Calculations on monoclinic C₂Mo₂V (space group Cm, No. 8) with r²SCAN yield an enthalpy of formation of -0.28 eV per atom. Calculations on Sr2Pd (space group P-62m) with r²SCAN yield an enthalpy of formation of -0.40 eV per atom. Calculations on orthorhombic Cs₂CuSb (space group Cmcm, No. 63) with HSEsol yield an enthalpy of formation of -0.38 eV per atom. Calculations on tetragonal As₂Au₇Fe₂Rb₈ (space group I4/mmm, No. 139) with r²SCAN yield an enthalpy of formation of -0.32 eV per atom. With r²SCAN+rVV10, we obtain for triclinic KSbSe₂ (space group P1̄, No. 2) an enthalpy of formation of -0.81 eV per atom. Calculations on monoclinic As₄Ba₃Zn₂ (space group C2/m, No. 12) with r²SCAN yield an enthalpy of formation of -1.05 eV per atom. Calculations on B1 OSr with r²SCAN yield an enthalpy of formation of -2.98 eV per atom. In experiments on it, the formation enthalpy is -590.4 kJ/mol (298 K). Calculations on Mn5WO12 (space group Cmmm) with r²SCAN yield an enthalpy of formation of -2.08 eV per atom. With PBE, we obtain for cubic GaLiRh₂ (space group Fm3̄m, No. 225) an enthalpy of formation of -0.51 eV per atom. With r²SCAN, we obtain for monoclinic CuFeMnS₃ (space group Cm, No. 8) an enthalpy of formation of -0.71 eV per atom. With r²SCAN+U, we obtain for orthorhombic AsGaO₄ (space group Imma, No. 74) (non-spin-polarized) an enthalpy of formation of -1.65 eV per atom. Experimentally, AsGaO4 (P3121) has a formation enthalpy of -240.6 kcal/mol (298 K). Calculations on monoclinic F₆FrHfRb (space group Cm, No. 8) with r²SCAN yield an enthalpy of formation of -3.65 eV per atom. Calculations on tetragonal Cr₅S₈Zn (space group I4̄m2, No. 119) with r²SCAN yield an enthalpy of formation of -1.03 eV per atom. Calculations on orthorhombic PdSiY (space group Pnma, No. 62) with r²SCAN yield an enthalpy of formation of -1.03 eV per atom. With r²SCAN, we obtain for orthorhombic AlLaPt (space group Pnma, No. 62) an enthalpy of formation of -1.12 eV per atom. Calculations on Rb2NaAcCl6 (space group Fm-3m) with r²SCAN+rVV10 yield an enthalpy of formation of -2.44 eV per atom. With PBE, we obtain for CsPaI6 (space group I41) an enthalpy of formation of -1.14 eV per atom. Calculations on CsFeSe2 (space group C2/c) with HSE06 yield an enthalpy of formation of -1.00 eV per atom. Calculations on tetragonal HNO₂Th₂ (space group P4̄m2, No. 115) with r²SCAN yield an enthalpy of formation of -2.78 eV per atom. With r²SCAN, we obtain for triclinic B₂KO₆P (space group P1, No. 1) an enthalpy of formation of -2.48 eV per atom. Calculations on tetragonal H₂Mg (space group I4₁/amd, No. 141) with HSE06 yield an enthalpy of formation of -0.19 eV per atom. Measurements on H2Mg (P42/mnm) find a formation enthalpy of -76.1 kJ/mol, or -0.263 eV/atom (298 K). With PBE, we obtain for rhombohedral H₇La₂Mn (space group R3̄m, No. 166) an enthalpy of formation of -0.45 eV per atom. Calculations on NbVF6 (space group P-31c) with PBE yield an enthalpy of formation of -2.80 eV per atom. With PBE, we obtain for Ti2MoAl (space group P4/mmm) an enthalpy of formation of -0.34 eV per atom.